DFT results

Compound	Symmetry	Case	Theory	Remark	Result
Ag1 Mg1 P1(110) surface	F-43m	8.6 Å thick	HSE12s	-	CBM depth below vacuum 3.61 eV
La1 Pd1	Pnma	Au_Pd, sublattice concentration 1/16	optPBE-vdW	doubtful: it includes the strain energy of another functional's geometry	energy of substitution -0.04 eV
Al1 C3 Ta2 Ti2	P3m1	-	HISS	-	density of states within about 0.4 eV of the Fermi energy 0.214 states/eV per atom
SrCuBi	P-6m2	(11-20) surface, 4.5 Å film	DFT (r2SCAN)	-	valence band maximum below the vacuum level 3.13 eV
C1 Cr1 N1 W1	P3m1	O_N, sublattice concentration 1/9	DFT (r2SCAN)	doubtful: the cells may be in different spin or electronic states, so their differences needn't come from the stated change	a-axis length 2.849 Å; lattice parameter c 5.463 Å; average bond length at the dopant site (6 nearest neighbors) 2.245 Å; volumetric strain based on volume per atom 3.495 %
Al1 Cr4	I4/m	-	DFT-PBEsol	-	density of states within about 0.2 eV of the Fermi energy 0.635 states/eV per atom; Hill shear modulus 127.3 GPa; modulus of elasticity (Hill average) 323.8 GPa; elastic stiffness coefficient c11 408.6 GPa; elastic stiffness coefficient c12 143.2 GPa; elastic stiffness coefficient c13 149.3 GPa
Ag1 Ge2 Hf1(101) surface	P4/nmm	10.7 Å thick	DFT (r2SCAN)	-	surface energy per unit area 1.51 J/m^2
Au4 O4 Si1	P42/n	-	DFT (r2SCAN)	-	Hill shear modulus 15.41 GPa; modulus of elasticity (Hill average) 43.74 GPa; elastic stiffness coefficient c11 101.0 GPa; elastic stiffness coefficient c12 74.98 GPa; elastic stiffness coefficient c13 98.40 GPa; elastic stiffness coefficient c33 132.1 GPa
delafossite CuAlO2	R-3m	Ti_Cu, sublattice concentration 1/13	sX-LDA	-	calculated largest eigenvalue gap in the neighborhood of the Fermi level 1.495 eV; calculated electronic gap between occupied and empty levels 1.268 eV; total spin moment ms of the cell 3 Bohr magnetons; max. atomic spin moment ms 1.792 Bohr magnetons
Co1 Fe3 Nb2	R-3m	-	DFT (r2SCAN)	-	density of states within about 0.4 eV of the Fermi energy 0.976 states/eV per atom; spin polarization near the Fermi level 17.92 %; max. atomic spin moment ms 2.635 Bohr magnetons
Br3 Cs1 Mg1	P63/mmc	neutral Br_i, supercell of 30 atoms	GAM	-	total spin moment ms of the cell 1 Bohr magnetons; max. atomic spin moment ms 0.303 Bohr magnetons
Co1 Cu1 Ni2(11-20) surface	R-3m	4.9 Å thick	BEEF-vdW	-	density of states within about 0.2 eV of the Fermi energy 1.140 states/eV per atom; spin polarization near the Fermi level -70.39 %; max. atomic spin moment ms 1.915 Bohr magnetons
Cd2ZnSeTe2	I-4m2	neutral Te-on-Se antisite, 30-atom cell, from the pure elements	MACE-MPA-0 (machine-learned potential)	-	defect formation energy 0.29 eV
KNa2P	Pmmn	(010) surface, 16.0 Å film	DFT-PBEsol	-	CBM depth below vacuum 2.26 eV
Ag1 Au1 Pd2 Sn4	P2/m	neutral v_Sn (next to 2 Ag, 1 Au and 3 Pd), 32-atom supercell, referenced to the pure elements	PET-MAD-S 1.6 (machine-learned potential)	-	defect formation energy 1.42 eV
Cr1 Ga6 La2	Fm-3m	neutral Cr_i, supercell of 36 atoms	DFT-PBEsol	not the ground state; doubtful	density of states within about 0.4 eV of the Fermi energy 0.486 states/eV per atom; spin polarization near the Fermi level 9.35 %; total spin moment ms of the cell 5.579 Bohr magnetons; max. atomic spin moment ms 2.027 Bohr magnetons